Simulation summary

formula	case	functional	remark	top harmonic frequency among the H vibrations [cm-1]	Bader charge of H [e]
V_O+H complex in a-InSnO with In:Sn = 1:1	charge +1, with H bonded to Sn at 1.84 Å, Sn at 2.19 Å, In at 2.32 Å, and 2.50 Å from the nearest O	r²SCAN	a learned potential made the glass; this method's wavenumbers just missed their lab check	1531	-0.51
V_O containing one H in amorphous In_3Si_1Zn_2O_x	charge +1, with H bonded to In at 1.86 Å, In at 1.87 Å, and 2.69 Å from the nearest O	r²SCAN	a learned potential made the glass; this method's wavenumbers just missed their lab check	1459	-0.40
amorphous indium gallium tin oxide (In:Ga:Sn = 4:1:1 in atomic ratio) with interstitial hydrogen	charge -1, with H bonded to In at 1.85 Å, In at 1.98 Å, and 2.57 Å from the nearest O	r²SCAN	a learned potential made the glass; this method's wavenumbers just missed their lab check	1410	-0.44
H interstitial in amorphous In-Al-O (In:Al = 2:1)	charge -1, with H bonded to In at 1.91 Å, In at 2.17 Å, and 2.54 Å from the nearest O	r²SCAN	a learned potential made the glass; this method's wavenumbers just missed their lab check	1181	-0.48
H interstitial in amorphous In-Mg-O (In:Mg = 5:1)	charge -1, with H bonded to In at 2.07 Å, In at 2.10 Å, In at 2.42 Å, and 2.56 Å from the nearest O	r²SCAN	a learned potential made the glass; this method's wavenumbers just missed their lab check	987	-0.51
V_O+H complex in a-InScO with In:Sc = 5:1	charge +1, with H bonded to In at 1.80 Å, In at 2.35 Å, In at 2.41 Å, and 2.63 Å from the nearest O	r²SCAN	a learned potential made the glass; this method's wavenumbers just missed their lab check	1522	-0.45
an O vacancy holding one H in amorphous InGaZnO4 (cooled at 270 K/ps)	charge -1, with H bonded to Ga at 1.68 Å, Ga at 1.85 Å, and 2.33 Å from the nearest O	r²SCAN	a learned potential made the glass; this method's wavenumbers just missed their lab check	1522	-0.47
an O vacancy holding one H in amorphous In-Sb oxide (In:Sb = 5:1)	charge -1, with H bonded to In at 1.76 Å, and 2.47 Å from the nearest O	r²SCAN	a learned potential made the glass; this method's wavenumbers just missed their lab check	1618	-0.41